A Zn atom (bonded to 4 O; 2.51 Å from the defect) at interstitial H (charge +1; as a hydroxyl; nearest metals Zn at 2.3 Å, Zn at 2.4 Å, Zn at 2.5 Å, In at 2.5 Å and In at 2.7 Å) in InGaZnO4 in the amorphous phase was studied in r²SCAN (remark: such values missed their lab check; a learned potential made the glass; the sign means little, as η is near 1), where its ⁶⁷Zn quadrupole coupling constant (C_Q) equals 15.6 MHz and its quadrupole asymmetry parameter η equals 0.93.